Calculated properties

the Ge–Mo pair (neutral atoms, isolated) (lowest-energy state found, classical scattering from the repulsive branch, as a function of c.m. collision energy) was studied in scalar-relativistic LDA (remark: not checked against measurements), where its transport cross section at 100 eV equals 4.31 Å², its transport cross section at 300 eV equals 2.69 Å², its transport cross section at 1000 eV equals 1.46 Å² and its transport cross section at 3000 eV equals 0.788 Å².
MoCl5 adsorbed on a full inhibitor layer of butylphosphonic acid (bound by BuPO3H2 + OH* → PC4H10O3* + H2O; 3.4 per nm²), less one molecule per cell, on amorphous SiO2 with 4.1 OH per nm² (1.45 nm² cell) was studied in rev-vdW-DF2//r²SCAN+rVV10 (remark: not checked against measurements; one patch of a glass that a learned potential made; the slab has a lower form), where its molecular adsorption energy (negative if bound) equals -1.53 eV.
Within r2SCAN, an O atom (bonded to 3 Ga; 3.31 Å from the defect) (the higher in coupling of 2 such) at an O vacancy holding one H (charge -1; as H on metal; the missing O was bonded to 3 Ga; nearest metals Ga at 1.7 Å, Ga at 1.9 Å, Ga at 2.3 Å, Ga at 3.4 Å and Ga at 3.6 Å) in amorphous Ga2O3 (a-Ga2O3) (remark: such values missed their lab check; a learned potential made the glass; metals trap two of the electrons, and in HSE06 such forms are almost never as stable as charge +1) is found to have a NQCC C_Q for ¹⁷O of 6.32 MHz and a ηQ of 0.12.
the reaction TaCl5(g) + 9 SiH3Cl(g) → TaSi2(s) + 7 SiH2Cl2(g) + 13/2 H2(g) was studied in CCSD(T) with measured sublimation enthalpies and rev-vdW-DF2's formation energy of the solid, where its ΔHr at 298 K equals -2.81 eV.
the reaction SiH3OC(CH3)(CHC(CH3)(O))* → acac* + SiH3* on Sc/Si-terminated ScSi(010) (axes c < a < b) (acac: acetylacetonate) was studied in harmonic transition-state theory on optB88-vdW//rev-vdW-DF2 (remark: the same calculation in rev-vdW-DF2 missed its lab check on barriers; the program warned about an electronic state; it probably has a faster way to split), where its 300 °C reverse rate constant per site at unit coverages, log10(k/s⁻¹) equals 5.3 and its log10 of the reactive sticking probability at 300 °C equals 0.0.
the 4H polytype of SiC (P6₃mc) in which gallium occupies 1.56% of the carbon sites (7.6×10²⁰ dopants per cm³) (periodic array of neutral dopants, site beside 4 Si (hexagonal), at the undoped r2SCAN lattice, site symmetry 3m) was studied in r2SCAN (remark: not checked against measurements; another form is close in energy, and other methods may prefer it), where its avg. NN bond length at the Ga atom equals 2.167 Å, its shortest bond length around Ga equals 2.156 Å, its max. Ga NN distance equals 2.171 Å, its distance of Ga from the ideal lattice position equals 0.03 Å, its net magnetic moment per dopant equals 1 μ_B and its mean nearest-neighbour distance at the substitution site in the pristine host equals 1.886 Å.
1L-GeS in the SnS-type phase (at +4% strain along the armchair axis with the other axis held, in a form with no polar shift, on the polar form's lattice) was studied in r2SCAN (remark: not checked against measurements), where its total energy with respect to the polar structure equals 1244.11 meV per 4-atom cell.
A Ga atom (bonded to 5 O; to 4 O without the defect; 2.74 Å from the defect) at interstitial H (charge -1; as a hydroxyl; nearest metals Zn at 2.6 Å, In at 2.7 Å, Ga at 2.7 Å, Zn at 2.8 Å and Ga at 2.9 Å) in amorphous InGaZnO4 of low density (4.75 g/cm³) was studied in r2SCAN (remark: not checked against measurements; a learned potential made the glass; metals trap two of the electrons, and in HSE06 such forms are almost never as stable as charge +1; includes a lasting rearrangement of the glass; without the cell's charged background, about 0.2 eV higher per unit of positive charge; with the core hole its sign may differ), where its initial-state Ga 1s core-level binding energy shift relative to the Ga average in the defect-free film equals 0.01 eV and its initial-state gallium 1s core-electron binding energy minus that of the same atom without the defect equals -0.25 eV.
Within DD-r²SCAN, magnesium at the silicon position (Mg_{Si}) in 4H-SiC [P6_3mc] (quasi-cubic Si site, spin moment 2 μB in charge state 0 and 1 μB in charge state -1) is found to have a ΔQ in the one-dimensional configuration coordinate diagram (0/-1) of 0.74 amu^½ Å and a max. atomic displacement, 0/-1 of 0.07 Å.
gaseous IrF⁻ (quartet, anion of: iridium monofluoride) was studied in ωB97M-V//ωB97X-D3(BJ), where its electronic spin-state splitting E_doublet − E_quartet equals 0.22 eV.
the product complex for the gas-phase protonolysis reaction NbF5 + HCl → NbClF4 + HF (spin multiplicity 1) was studied in PBE0-D3(BJ)//ωB97X-D3(BJ) (remark: not checked against measurements), where its enthalpy minus the summed enthalpies of the isolated reactants, all at 298 K equals 0.4 kJ mol⁻¹.
Within HSE06 on r²SCAN geometries, an O atom (bonded to 2 Ga and 2 Zn at 1.85 to 2.12 Å) in amorphous GaZnO_x (Ga/Zn = 1/1) (quenched, defect-free, sample ID 2) (remark: such values missed their lab check; a learned potential made the glass) is found to have a NQCC C_Q for ¹⁷O of 2.37 MHz.